| crystal | system | functional | remark | C_Q(¹⁷O) [MHz] |
|---|---|---|---|---|
| amorphous InGaZnO4 of low density (5.24 g/cm³) | O atom (bonded to 1 In and 2 Ga; 3.83 Å from the defect) at interstitial H (charge -1; as H on metal; nearest metals In at 1.8 Å, In at 2.9 Å, Zn at 3.3 Å, In at 3.4 Å and Zn at 3.5 Å) | HSE06 on r²SCAN geometries | such values missed their lab check; a learned potential made the glass; usually not the lowest form at this charge | 4.93 |